First-principles data

Calculations on rhombohedral Pt$_{7}$Ca$_{3}$B$_{2}$ (space group R-3m, no. 166) with r2SCAN yield a density of states at the Fermi level with spin-orbit coupling of 0.20 per eV per atom and an atomisation energy per atom including spin-orbit effects of 5.44 eV atom⁻¹.